Simulation summary

At the r2SCAN+rVV10 level, P63/mmc NiAs(10-10) on P63mc AlN(11-20) shows a shortest distance across of 1.95 Å and an interface dipole of 1.32 eV.
According to r2SCAN with HSE06 band edges, RuO2 on ZnTe(001) (remark: this method failed a lab check: a barrier's change between two contacts on one III–V crystal; this method failed a lab check: a barrier's change between two nitrides or other such compounds on Si or Ge) has an electron barrier of 1.92 eV and a hole barrier of 0.0352 eV.